DFT results

formula; space group; method; average net Bader charge per Tl atom [e]; average net Bader charge per C atom [e]; average net Bader charge per O atom [e]; average net Bader charge per N atom [e]; average net Bader charge per H atom [e]
C6H2N3O7Tl; P2_1/c, monoclinic; r²SCAN+rVV10; 0.90; 0.32; -0.60; 0.34; 0.19